Relaxed structures from a DFT study of Si on C's site near the interface of nitrided SiO2 on the polar faces of 4H-SiC

They can include metastable forms and reference structures, such as a clean host or a free molecule. Learned potentials proposed many of the starting structures, and made any amorphous part.

A periodic cell (C82H3N13O62Si123, charge +2), relaxed in r2SCAN:
283
Lattice="11.0972 0 0 -0.4268 11.089 0 -0.4669 -0.38 26.8402" pbc="T T T"
Si 5.13 7.892 0.251
C 8.03 0.738 0.523
C 6.449 6.488 0.558
C 2.053 2.06 0.704
C 0.262 7.952 0.671
N 5.479 9.599 0.678
C 10.17 2.966 0.777
N 5.031 1.387 0.915
C 1.27 5.084 0.884
N 8.429 8.805 0.854
N 2.496 10.246 0.938
N 10.578 10.984 0.896
N 7.12 3.62 0.97
N 4.223 4.301 0.954
N 9.298 5.825 0.984
C 3.682 7.405 1.246
Si 7.167 10.041 1.179
Si 1.605 0.327 1.345
Si 9.765 1.163 1.286
Si 6.71 1.916 1.33
Si 3.773 2.6 1.333
Si 8.105 7.085 1.329
Si 2.099 8.535 1.332
Si 10.101 9.305 1.296
Si 4.169 10.763 1.294
Si 0.8 3.35 1.419
Si 8.812 4.146 1.409
Si 5.864 4.795 1.38
Si 3.011 5.569 1.4
Si -0.113 6.254 1.452
Si 4.79 7.729 2.82
C 7.149 10.08 3.127
C 1.577 0.378 3.246
C 9.689 1.151 3.199
C 6.715 1.864 3.229
C 3.712 2.598 3.244
C 8.017 7.051 3.222
C 10.098 9.257 3.21
C 4.157 10.737 3.218
C 0.725 3.318 3.291
C 8.828 4.098 3.285
C 5.86 4.84 3.274
C 2.82 5.492 3.311
C -0.12 6.287 3.313
C 1.898 8.518 3.255
Si 6.806 8.35 3.781
Si 8.836 10.522 3.83
Si 6.279 0.15 3.873
Si 3.264 0.893 3.886
Si 0.286 1.609 3.883
Si 8.41 2.366 3.882
Si 5.421 3.075 3.889
Si 2.402 3.793 3.926
Si 10.539 4.564 3.919
Si 7.559 5.343 3.909
Si 1.565 6.774 3.932
Si 9.703 7.542 3.893
Si 0.659 9.763 3.894
Si 4.466 5.854 4.029
Si 3.482 9.158 3.991
C 6.667 8.283 5.712
C 8.814 10.485 5.74
C 6.262 0.14 5.772
C 3.28 0.874 5.778
C 0.287 1.603 5.776
C 8.404 2.355 5.776
C 5.423 3.095 5.778
C 2.426 3.82 5.807
C 10.538 4.568 5.8
C 7.544 5.328 5.791
C 1.572 6.788 5.818
C 9.672 7.539 5.782
C 3.663 9.028 5.822
C 0.699 9.743 5.785
C 4.549 6.03 5.853
Si 1.565 0.373 6.41
Si 9.676 1.11 6.396
Si 6.705 1.862 6.416
Si 3.718 2.603 6.421
Si 0.715 3.328 6.42
Si 8.825 4.085 6.407
Si 5.859 4.809 6.449
Si -0.15 6.3 6.421
Si 7.963 7.05 6.405
Si 4.981 7.781 6.406
Si 10.09 9.26 6.417
Si 7.113 9.999 6.394
Si 4.136 10.753 6.443
Si 2.838 5.545 6.458
Si 1.961 8.509 6.463
C 1.571 0.369 8.284
C 9.674 1.105 8.272
C 6.692 1.864 8.302
C 3.721 2.603 8.294
C 0.718 3.337 8.296
C 8.812 4.091 8.278
C 5.838 4.818 8.321
C 2.854 5.557 8.318
C -0.154 6.311 8.293
C 7.961 7.05 8.299
C 4.975 7.78 8.295
C 1.982 8.513 8.341
C 10.099 9.262 8.306
C 7.109 9.991 8.288
C 4.126 10.734 8.321
Si -0.132 -0.104 8.944
Si 7.974 0.626 8.937
Si 2.02 2.082 8.901
Si 10.078 2.837 8.877
Si 1.14 5.094 8.911
Si 9.249 5.806 8.94
Si 8.396 8.773 8.945
Si 4.988 1.371 8.955
Si 7.125 3.589 8.95
Si 4.132 4.324 8.966
Si 6.26 6.548 8.951
Si 3.272 7.278 8.97
Si 0.268 8.021 8.97
Si 5.409 9.495 8.954
Si 2.414 10.24 8.971
C 10.069 2.838 10.723
C -0.123 -0.094 10.844
C 7.973 0.633 10.831
C 4.98 1.37 10.841
C 2.031 2.071 10.758
C 7.125 3.598 10.837
C 1.145 5.109 10.765
C 9.253 5.804 10.838
C 6.26 6.548 10.841
C 8.399 8.782 10.834
C 5.4 9.484 10.848
C 4.133 4.329 10.865
C 3.267 7.273 10.868
C 0.262 8.019 10.869
C 2.409 10.233 10.873
Si 0.713 3.337 11.17
Si 1.573 0.399 11.522
Si 9.693 1.147 11.452
Si 6.686 1.875 11.459
Si 3.688 2.604 11.482
Si 8.85 4.069 11.457
Si 5.85 4.825 11.496
Si 2.828 5.543 11.508
Si -0.141 6.279 11.51
Si 7.974 7.053 11.452
Si 4.971 7.754 11.51
Si 1.968 8.499 11.502
Si 10.102 9.286 11.493
Si 7.104 10.001 11.47
Si 4.125 10.73 11.478
C 0.721 3.328 12.892
C 9.713 1.172 13.345
C 6.674 1.885 13.321
C 7.987 7.062 13.31
C 3.678 2.613 13.383
C 8.89 4.052 13.37
C 5.894 4.834 13.403
C 2.812 5.504 13.435
C 4.958 7.722 13.424
C 1.958 8.487 13.377
C 10.103 9.316 13.395
C 7.1 10.01 13.351
C 4.128 10.714 13.361
C 1.581 0.418 13.502
C -0.141 6.254 13.454
Si 0.344 1.841 13.921
Si 8.393 2.361 13.948
Si 2.199 3.739 13.912
Si -0.387 4.386 13.927
Si 7.65 5.337 13.943
Si 3.673 8.986 13.944
Si 6.246 0.162 13.967
Si 3.322 0.89 14.025
Si 5.411 3.13 14.012
Si 9.665 7.591 13.976
Si 6.687 8.266 13.99
Si 8.792 10.556 13.965
Si 4.537 5.963 14.076
Si 1.555 6.738 14.098
Si 0.71 9.745 14.091
C 0.723 3.301 15.215
H 6.697 8.261 15.47
O 3.63 0.967 15.643
O 8.38 2.193 15.582
O 7.94 5.466 15.551
O 3.484 8.946 15.562
O 8.545 10.742 15.596
N 6.296 0.409 15.703
O 4.527 5.671 15.708
N 9.495 7.792 15.681
N 5.366 3.103 15.766
N 0.739 9.43 15.83
N 1.63 6.799 15.864
Si 7.916 0.756 16.221
Si 5.05 1.461 16.312
H 0.709 3.274 16.304
Si 2.137 8.438 16.316
Si 8.977 6.335 16.447
O 10.349 5.453 16.69
Si -0.622 8.785 16.716
Si 5.003 4.495 16.755
Si 0.606 6.254 17.177
O 6.121 5.191 17.707
O 0.032 7.684 17.727
O 7.91 0.873 17.797
O 8.215 6.794 17.764
O 2.613 8.405 17.835
O 9.779 9.71 17.839
O 4.904 1.501 17.922
O 3.928 3.921 17.863
Si 6.864 6.363 18.531
O 1.163 5.646 18.59
O 5.947 7.684 18.719
Si 4.009 2.574 18.78
O 0.281 0.665 18.878
O 2.525 1.989 19.005
Si 10.02 10.471 19.244
Si 7.623 0.373 19.301
O 6.016 10.344 19.342
Si 2.476 8.846 19.372
O 2.074 10.411 19.358
Si 1.736 0.732 19.597
O 9 -0.272 19.8
Si 5.533 8.844 19.773
O 7.426 5.809 19.931
Si 0.687 6.367 20.005
O 3.945 8.774 20.034
O 10.144 6.209 20.097
O 1.43 7.828 20.09
O 7.414 1.709 20.181
O 4.677 2.759 20.23
O -0.368 9.793 20.577
Si 8.807 5.506 20.715
O 8.917 3.882 20.822
O 1.466 0.822 21.208
O 6.25 8.479 21.175
Si 7.941 2.703 21.356
O 1.208 5.625 21.352
Si 5.147 2.537 21.754
Si 0.239 10.636 21.847
O 6.559 3.317 21.977
O 5.407 0.984 22.184
O 8.564 6.086 22.196
O 7.579 10.537 22.151
O 8.746 1.886 22.509
Si 6.69 9.251 22.506
O 3.978 3.041 22.735
O 10.559 0.016 22.795
O 1.278 9.849 22.82
Si 1.373 5.773 22.942
Si 9.018 0.369 22.999
O 2.578 6.837 23.312
Si 7.769 6.676 23.437
O 7.574 8.265 23.397
O 5.414 9.751 23.368
O 1.826 4.332 23.496
Si 5.308 0.174 23.582
O 6.258 6.028 23.56
O 0.015 6.234 23.712
O 3.768 0.067 23.989
Si 3.169 3.616 23.987
Si 2.034 10.249 24.201
O 8.661 0.057 24.57
O 4.22 4.651 24.695
O 8.656 6.433 24.744
O 6.162 0.899 24.786
Si 5.331 5.775 24.828
Si 2.697 7.307 24.859
O 2.665 2.503 25.05
Si 10.195 6.081 25.047
O 2.469 8.895 24.971
O 1.528 0.078 25.156
O -0.036 2.124 25.193
O 8.299 2.429 25.34
O 10.112 4.491 25.434
O 4.461 7.194 25.36
Si 7.635 0.921 25.485
Si 1.442 1.618 25.656
Si 9.785 2.944 25.786
O 2.034 6.37 25.897
O 6.339 5.598 26.079
O -0.434 7.249 26.122
H 0.843 4.725 26.636

A periodic cell (C82H3N13O62Si123, charge +2), relaxed in r2SCAN:
283
Lattice="11.0972 0 0 -0.4268 11.089 0 -0.4669 -0.38 26.8402" pbc="T T T"
Si 5.099 7.94 0.117
C 8.034 0.756 0.546
Si 5.935 4.891 0.568
N 5.475 9.621 0.645
C 2.072 2.092 0.699
C 0.26 7.973 0.677
C 10.166 2.991 0.81
N 5.055 1.422 0.91
N 4.274 4.35 0.911
C 1.26 5.103 0.897
N 8.438 8.828 0.89
N 2.511 10.274 0.934
N 10.591 11.006 0.908
N 7.125 3.678 1.027
N 9.252 5.871 1.022
C 6.257 6.765 1.039
C 3.643 7.437 1.163
Si 7.167 10.051 1.191
Si 1.624 0.354 1.347
Si 9.774 1.18 1.307
Si 3.807 2.639 1.321
Si 2.114 8.561 1.327
Si 10.117 9.325 1.309
Si 4.188 10.787 1.278
Si 6.722 1.949 1.356
Si 0.808 3.369 1.431
Si 3.022 5.599 1.365
Si 8.066 7.14 1.415
Si 8.815 4.186 1.458
Si -0.123 6.282 1.467
Si 5.1 7.364 2.477
C 7.16 10.061 3.148
C 1.613 0.388 3.245
C 9.714 1.154 3.215
C 6.756 1.855 3.236
C 3.739 2.608 3.229
C 2.002 8.511 3.25
C 10.153 9.259 3.224
C 4.21 10.738 3.196
C 0.757 3.327 3.299
C 8.862 4.112 3.32
C 2.86 5.51 3.3
C -0.092 6.305 3.325
C 8.035 7.074 3.307
C 5.894 4.789 3.614
Si 6.325 0.155 3.881
Si 3.305 0.895 3.874
Si 0.323 1.614 3.893
Si 8.446 2.373 3.904
Si 5.453 3.029 3.87
Si 2.441 3.806 3.922
Si 10.581 4.573 3.939
Si 1.611 6.778 3.931
Si 9.746 7.558 3.94
Si 6.852 8.375 3.905
Si 3.593 9.169 3.933
Si 0.729 9.77 3.902
Si 8.88 10.521 3.85
Si 7.618 5.346 3.981
Si 4.501 5.814 4.068
C 6.306 0.159 5.775
C 3.323 0.891 5.769
C 0.327 1.619 5.782
C 8.444 2.371 5.792
C 5.463 3.111 5.788
C 2.468 3.845 5.805
C 10.579 4.586 5.814
C 1.608 6.804 5.814
C 9.719 7.56 5.814
C 6.716 8.307 5.774
C 3.733 9.034 5.77
C 0.749 9.758 5.787
C 8.856 10.498 5.754
C 7.599 5.348 5.856
C 4.587 6.09 5.88
Si 1.607 0.391 6.414
Si 9.719 1.127 6.41
Si 6.748 1.879 6.429
Si 3.748 2.619 6.42
Si 0.755 3.345 6.429
Si 8.873 4.096 6.439
Si -0.108 6.317 6.439
Si 5.016 7.812 6.443
Si 2.011 8.523 6.447
Si 10.139 9.281 6.436
Si 7.157 10.031 6.429
Si 4.179 10.772 6.431
Si 5.892 4.836 6.459
Si 2.864 5.57 6.466
Si 8.018 7.071 6.454
C 1.611 0.386 8.285
C 9.714 1.122 8.282
C 6.73 1.883 8.311
C 3.759 2.62 8.293
C 0.758 3.353 8.3
C 8.853 4.106 8.3
C 5.872 4.837 8.33
C 2.894 5.577 8.322
C -0.113 6.326 8.304
C 8.002 7.07 8.329
C 5.014 7.804 8.316
C 2.03 8.53 8.328
C 10.141 9.282 8.317
C 7.15 10.015 8.308
C 4.164 10.746 8.312
Si 2.055 2.098 8.905
Si 10.117 2.853 8.892
Si 1.175 5.109 8.92
Si -0.093 -0.085 8.954
Si 8.012 0.649 8.953
Si 5.022 1.387 8.956
Si 7.158 3.609 8.962
Si 4.167 4.342 8.972
Si 9.289 5.823 8.96
Si 6.294 6.567 8.967
Si 3.308 7.299 8.98
Si 0.31 8.041 8.973
Si 8.436 8.796 8.964
Si 5.444 9.517 8.967
Si 2.452 10.257 8.97
C 10.104 2.853 10.734
C 8.008 0.651 10.842
C 5.012 1.383 10.841
C 2.064 2.088 10.76
C 7.158 3.614 10.846
C 1.18 5.124 10.771
C 8.434 8.799 10.846
C -0.09 -0.077 10.851
C 4.164 4.344 10.867
C 9.287 5.819 10.85
C 6.291 6.564 10.851
C 3.298 7.289 10.873
C 0.298 8.037 10.871
C 5.434 9.502 10.856
C 2.443 10.248 10.871
Si 0.749 3.351 11.176
Si 1.607 0.412 11.522
Si 9.728 1.161 11.463
Si 6.719 1.89 11.463
Si 3.723 2.617 11.482
Si 8.883 4.083 11.469
Si 5.881 4.839 11.5
Si 2.862 5.557 11.509
Si -0.107 6.296 11.514
Si 8.006 7.068 11.459
Si 5.003 7.769 11.516
Si 2.003 8.515 11.505
Si 10.137 9.301 11.5
Si 7.139 10.017 11.477
Si 4.159 10.743 11.48
C 0.747 3.345 12.898
C 6.7 1.899 13.324
C 8.009 7.076 13.315
C 9.74 1.188 13.356
C 3.703 2.626 13.381
C 8.913 4.07 13.384
C 5.913 4.846 13.404
C 2.837 5.519 13.433
C 4.982 7.738 13.429
C 1.983 8.503 13.38
C 10.128 9.331 13.402
C 7.128 10.024 13.356
C 4.153 10.726 13.361
C 1.606 0.431 13.501
C -0.118 6.272 13.455
Si 0.374 1.854 13.922
Si 2.23 3.753 13.91
Si -0.361 4.403 13.93
Si 7.665 5.351 13.944
Si 3.698 8.998 13.947
Si 6.273 0.173 13.961
Si 3.347 0.9 14.013
Si 8.419 2.375 13.955
Si 5.436 3.141 14.009
Si 9.685 7.605 13.981
Si 6.712 8.281 13.993
Si 8.819 10.57 13.973
Si 4.559 5.975 14.074
Si 1.578 6.75 14.088
Si 0.735 9.757 14.091
C 0.755 3.319 15.216
H 6.718 8.278 15.472
O 3.644 0.972 15.632
O 8.398 2.205 15.592
O 7.913 5.493 15.558
O 3.498 8.949 15.567
O 8.569 10.756 15.606
N 6.317 0.414 15.698
O 4.536 5.673 15.706
N 9.49 7.815 15.686
N 5.385 3.107 15.765
N 0.754 9.436 15.834
N 1.633 6.802 15.856
Si 7.932 0.767 16.225
Si 5.065 1.46 16.294
H 0.743 3.291 16.306
Si 2.149 8.435 16.312
Si 8.951 6.362 16.45
O 10.322 5.468 16.665
Si -0.614 8.802 16.716
Si 5.002 4.494 16.751
Si 0.589 6.256 17.146
O 6.095 5.2 17.726
O 0.025 7.684 17.718
O 7.902 0.884 17.805
O 3.916 3.903 17.845
O 8.182 6.808 17.771
O 2.622 8.373 17.833
O 4.895 1.478 17.9
O 9.804 9.724 17.851
Si 6.823 6.391 18.535
O 1.109 5.637 18.569
Si 3.984 2.543 18.74
O 5.895 7.707 18.72
O 0.213 0.704 18.939
O 2.494 1.971 18.965
Si 7.583 0.367 19.297
O 1.996 10.395 19.294
O 5.957 10.361 19.332
Si 9.984 10.476 19.268
Si 2.433 8.84 19.356
Si 1.702 0.729 19.586
Si 5.48 8.864 19.777
O 8.513 10.764 19.794
O 7.353 5.867 19.962
Si 0.595 6.387 19.952
O 10.049 6.228 20.053
O 1.371 7.831 20.066
O 3.891 8.798 20.054
O 7.374 1.687 20.201
O 4.663 2.682 20.188
O -0.406 9.809 20.611
Si 8.737 5.519 20.718
O 8.802 3.891 20.818
O 1.503 0.802 21.211
O 6.211 8.512 21.18
O 1.065 5.631 21.301
Si 7.85 2.703 21.375
Si 5.056 2.444 21.725
Si 0.227 10.656 21.863
O 6.439 3.268 22
O 5.367 0.912 22.203
O 8.546 6.05 22.231
O 7.58 10.544 22.171
O 8.674 1.914 22.537
Si 6.696 9.251 22.511
O 3.765 2.853 22.6
O 10.553 0.099 22.792
Si 1.202 5.747 22.887
O 1.236 9.851 22.858
Si 9.002 0.401 23.01
O 1.565 4.238 23.343
O 2.398 6.822 23.253
O 7.606 8.256 23.37
O 5.442 9.72 23.425
Si 7.749 6.667 23.459
Si 5.299 0.13 23.619
O 6.24 6.05 23.584
O -0.115 6.235 23.71
Si 2.947 3.56 23.774
O 3.77 -0.011 24.063
O 3.927 4.778 24.191
Si 2.005 10.208 24.24
O 8.661 0.075 24.585
Si 5.174 5.607 24.665
O 6.15 0.888 24.807
O 8.566 6.408 24.817
Si 2.605 7.224 24.803
O 2.579 2.532 24.975
O 2.412 8.817 24.987
Si 10.126 6.08 25.079
O 1.516 0.066 25.191
O -0.082 2.103 25.22
O 4.442 7.092 25.293
O 8.268 2.438 25.379
Si 7.626 0.921 25.502
O 10.08 4.494 25.474
Si 1.412 1.621 25.652
Si 9.758 2.945 25.818
O 5.834 4.749 25.837
O 2.016 6.238 25.838
O -0.443 7.251 26.125
H 0.822 4.739 26.649

A periodic cell (C82H3N13O62Si123, charge +3, net moment 1 μB), relaxed in r2SCAN:
283
Lattice="11.0972 0 0 -0.4268 11.089 0 -0.4669 -0.38 26.8402" pbc="T T T"
Si 5.019 7.934 0.237
C 3.211 7.309 0.531
C 7.989 0.744 0.551
C 2.036 2.088 0.696
Si 5.886 4.898 0.666
C 0.168 7.975 0.668
N 5.402 9.599 0.719
C 10.125 2.978 0.801
N 5.021 1.412 0.906
N 4.224 4.33 0.9
C 1.211 5.084 0.858
N 8.375 8.82 0.895
N 2.455 10.276 0.916
N 10.549 11 0.901
N 7.085 3.665 1.045
N 9.191 5.862 1.012
C 6.133 6.79 1.172
Si 7.132 10.05 1.233
Si 1.581 0.357 1.346
Si 9.739 1.173 1.308
Si 3.779 2.621 1.33
Si 1.979 8.578 1.274
Si 10.054 9.323 1.304
Si 4.134 10.793 1.301
Si 6.686 1.94 1.369
Si 0.767 3.353 1.417
Si 2.96 5.534 1.388
Si 8.778 4.171 1.457
Si -0.177 6.273 1.453
Si 8.019 7.143 1.454
Si 5.279 7.542 2.782
C 1.609 0.385 3.238
C 9.722 1.163 3.215
C 6.747 1.847 3.247
C 3.741 2.601 3.234
C 2 8.485 3.182
C 10.156 9.257 3.215
C 7.201 10.09 3.172
C 4.192 10.744 3.199
C 0.757 3.324 3.286
C 8.865 4.097 3.316
C 2.859 5.503 3.269
C -0.082 6.284 3.307
C 8.102 7.062 3.323
C 5.923 4.766 3.516
Si 3.65 9.082 3.83
Si 8.897 10.537 3.85
Si 6.323 0.144 3.885
Si 3.309 0.882 3.873
Si 0.326 1.613 3.887
Si 8.441 2.365 3.904
Si 5.456 3.03 3.91
Si 2.443 3.792 3.91
Si 10.581 4.561 3.93
Si 1.614 6.767 3.898
Si 9.78 7.546 3.932
Si 0.741 9.757 3.868
Si 7.627 5.34 3.963
Si 4.51 5.841 3.997
Si 6.957 8.397 3.954
C 3.754 8.992 5.721
C 6.315 0.133 5.779
C 3.328 0.868 5.766
C 0.334 1.605 5.778
C 8.445 2.354 5.793
C 5.461 3.075 5.805
C 2.475 3.824 5.794
C 10.584 4.569 5.808
C 7.6 5.332 5.84
C 4.593 6.039 5.836
C 1.623 6.782 5.788
C 9.741 7.541 5.81
C 6.758 8.296 5.812
C 0.768 9.734 5.762
C 8.874 10.486 5.756
Si 1.617 0.37 6.397
Si 9.726 1.115 6.405
Si 6.746 1.854 6.431
Si 3.755 2.592 6.42
Si 0.764 3.33 6.418
Si 8.874 4.082 6.427
Si 5.896 4.806 6.444
Si 2.885 5.547 6.445
Si -0.09 6.298 6.426
Si 5.039 7.777 6.405
Si 2.039 8.501 6.413
Si 10.158 9.263 6.422
Si 7.175 10.016 6.438
Si 4.184 10.731 6.403
Si 8.038 7.05 6.453
C 1.617 0.365 8.277
C 9.722 1.106 8.282
C 6.738 1.861 8.315
C 3.76 2.599 8.294
C 0.765 3.335 8.296
C 8.861 4.089 8.294
C 5.879 4.818 8.322
C 2.901 5.556 8.309
C -0.099 6.307 8.297
C 8.019 7.048 8.33
C 5.024 7.777 8.295
C 2.042 8.51 8.308
C 10.154 9.265 8.31
C 7.163 10.002 8.317
C 4.17 10.721 8.297
Si -0.083 -0.104 8.946
Si 5.029 1.362 8.944
Si 2.063 2.077 8.899
Si 10.126 2.835 8.884
Si 1.19 5.091 8.91
Si 8.022 0.632 8.954
Si 7.166 3.59 8.954
Si 4.175 4.322 8.961
Si 9.303 5.803 8.954
Si 6.306 6.545 8.954
Si 3.321 7.277 8.96
Si 0.325 8.021 8.959
Si 8.449 8.776 8.958
Si 5.454 9.493 8.951
Si 2.462 10.233 8.955
C 10.108 2.839 10.731
C -0.084 -0.093 10.847
C 8.014 0.638 10.845
C 5.017 1.366 10.836
C 2.069 2.069 10.759
C 7.164 3.601 10.842
C 1.186 5.11 10.765
C 9.297 5.804 10.848
C 6.298 6.55 10.844
C 8.441 8.785 10.844
C 5.439 9.486 10.847
C 4.171 4.33 10.862
C 3.305 7.274 10.863
C 0.305 8.021 10.864
C 2.448 10.232 10.863
Si 0.75 3.342 11.174
Si 1.61 0.399 11.522
Si 9.732 1.151 11.463
Si 6.721 1.88 11.462
Si 3.725 2.606 11.48
Si 8.887 4.072 11.466
Si 5.885 4.828 11.496
Si 2.864 5.545 11.506
Si -0.101 6.283 11.512
Si 8.011 7.055 11.456
Si 5.006 7.757 11.51
Si 2.005 8.501 11.501
Si 10.141 9.288 11.497
Si 7.141 10.005 11.476
Si 4.161 10.73 11.476
C 0.758 3.326 12.896
C 6.706 1.887 13.323
C 8.018 7.063 13.313
C 9.748 1.174 13.356
C 3.712 2.615 13.378
C 8.925 4.053 13.379
C 5.925 4.835 13.401
C 2.845 5.507 13.433
C 4.99 7.726 13.423
C 1.989 8.488 13.378
C 10.134 9.318 13.398
C 7.131 10.011 13.356
C 4.159 10.714 13.359
C 1.613 0.417 13.499
C -0.107 6.255 13.457
Si 0.377 1.844 13.93
Si 2.232 3.744 13.918
Si -0.353 4.39 13.938
Si 7.676 5.34 13.948
Si 3.7 8.988 13.949
Si 6.273 0.165 13.971
Si 3.351 0.892 14.022
Si 8.424 2.365 13.958
Si 5.441 3.135 14.016
Si 9.691 7.594 13.984
Si 6.716 8.269 13.996
Si 8.82 10.559 13.977
Si 4.566 5.97 14.073
Si 1.583 6.741 14.103
Si 0.736 9.747 14.096
C 0.758 3.307 15.222
H 6.72 8.262 15.475
O 3.65 0.969 15.638
O 8.405 2.197 15.591
O 7.939 5.473 15.557
O 3.501 8.945 15.567
O 8.567 10.748 15.606
N 6.317 0.414 15.705
O 4.546 5.679 15.701
N 9.501 7.801 15.685
N 5.388 3.108 15.766
N 0.753 9.433 15.834
N 1.643 6.802 15.87
Si 7.935 0.763 16.231
Si 5.067 1.465 16.309
H 0.745 3.282 16.311
Si 2.151 8.442 16.32
Si 8.972 6.346 16.454
Si 5.007 4.501 16.75
O 10.346 5.462 16.68
Si -0.617 8.798 16.72
Si 0.603 6.26 17.172
O 6.104 5.202 17.72
O 0.031 7.691 17.727
O 7.907 0.888 17.807
O 3.904 3.924 17.828
O 8.202 6.799 17.77
O 2.618 8.409 17.84
O 9.779 9.718 17.844
O 4.894 1.504 17.915
Si 6.839 6.387 18.531
O 1.124 5.658 18.602
Si 3.982 2.581 18.747
O 5.924 7.714 18.705
O 0.242 0.69 18.891
O 2.499 2 18.986
Si 9.991 10.486 19.248
Si 7.599 0.394 19.309
O 2.04 10.429 19.34
Si 2.454 8.868 19.369
O 5.986 10.372 19.351
Si 1.707 0.75 19.589
O 8.967 -0.273 19.809
Si 5.506 8.866 19.768
O 7.372 5.847 19.949
Si 0.616 6.419 19.982
O 3.918 8.799 20.046
O 10.074 6.258 20.093
O 1.393 7.86 20.082
O 7.395 1.733 20.189
O 4.659 2.781 20.19
O -0.398 9.811 20.584
Si 8.75 5.546 20.735
O 8.861 3.923 20.868
O 1.45 0.838 21.206
O 6.223 8.487 21.17
O 1.103 5.688 21.347
Si 7.885 2.73 21.377
Si 5.09 2.55 21.716
Si 0.202 10.666 21.843
O 6.487 3.345 21.979
O 5.394 1.012 22.163
O 8.51 6.132 22.223
O 7.55 10.526 22.183
O 8.669 1.901 22.538
Si 6.627 9.257 22.511
O 3.848 3.003 22.646
O 10.525 0.061 22.791
O 1.238 9.871 22.825
Si 1.189 5.756 22.933
Si 8.978 0.384 23.015
O 5.325 9.769 23.333
O 1.579 4.264 23.395
O 2.393 6.805 23.382
Si 7.673 6.672 23.459
O 7.442 8.253 23.451
Si 5.271 0.207 23.558
O 6.194 5.969 23.58
O -0.127 6.227 23.749
Si 2.962 3.586 23.835
O 3.719 0.169 23.942
Si 2.018 10.319 24.17
O 3.865 4.804 24.421
O 8.636 0.064 24.591
Si 5.187 5.604 24.742
O 6.125 0.881 24.788
O 8.501 6.41 24.809
Si 2.805 7.408 24.788
O 2.577 8.974 24.91
O 2.559 2.528 24.987
Si 10.046 6.067 25.079
O 1.495 0.083 25.162
O -0.11 2.114 25.214
O 4.497 7.152 25.309
O 8.225 2.424 25.375
Si 7.591 0.905 25.504
O 10.013 4.482 25.458
Si 1.379 1.627 25.656
Si 9.712 2.931 25.814
O 5.872 4.852 25.96
O 2.163 6.613 26.043
O -0.456 7.211 26.107
H 0.77 4.692 26.608
